First-principles data

Crystal	Symmetry	System	Theory	Remark	Result
NiHfAs2	-	(001) film, about 13 Å thick (on the ordered crystal's own axes)	hybrid DFT (HSE06)	-	calculated band gap 0.0 eV
TiTa2Ru4Al	R-3m	(11-20) surface, 8.7 Å film	WC	doubtful: it includes the strain energy of another functional's geometry	surface energy σ 2.8 J m-2